Simulation summary

Q: What does r2SCAN+rVV10 give for cubic Pd₂P (Fm3̄m)?
A: The electronic density of states near the Fermi level (within about 0.2 eV) is 0.633 states/eV per atom, the average Fermi velocity is 6.198 10⁵ m/s, the directionally averaged bare plasma frequency is 6.836 eV and the product of resistivity and electron mean free path, averaged over directions is 7.160 10⁻¹⁶ Ω m².

Task: estimate the PBEsol result for orthorhombic Au₄BrCl₃ (Amm2) (remark: without LO-TO splitting).
Answer: highest optical phonon frequency at Γ 344 cm^-1

Q: What does HSE06 give for rhombohedral CdPb₄S₅ (R3̄m) (remark: without LO-TO splitting)?
A: The highest optical phonon frequency at Γ is 246 cm^-1.

Q: What does evGW0@r2SCAN give for rhombohedral TlCs₃F₄ (R3m) (-2% (0001) biaxial strain)?
A: The theoretical smallest direct gap is 7.513 eV.

Q: What does SCAN+rVV10 give for cubic InCsH₄ (F4̄3m)?
A: The direction-averaged hole mass m_h (harmonic mean) is 1.105 m_0.

Task: estimate the r2SCAN result for hexagonal SrCa₂Br₆ (P6̄2m).
Answer: ΔH_f -2.38 eV per atom

Task: estimate the PET-OMat-S (machine-learned potential) result for orthorhombic Rh₃IrMn₂Ta₂ (Fmmm).
Answer: bulk modulus 191 GPa

Task: estimate the PBEsol result for triclinic TlAgNa₂Br₂Cl₄ (P1) (remark: doubtful).
Answer: direction-averaged hole mass m_h (harmonic mean) 1.380 m_0